Simulation summary

r2SCAN meta-GGA predicts that the (121) face of LaIrO3 (Pnma) has a surface formation energy of 1.55 J m⁻².